Simulation summary

crystal & space group & method & calculated widest gap near the Fermi level [eV] & calculated gap between filled and empty levels [eV] \\
\hline
Cs4RbCuO2Se & P4/mmm & r2SCANh & 1.808 & 1.808 \\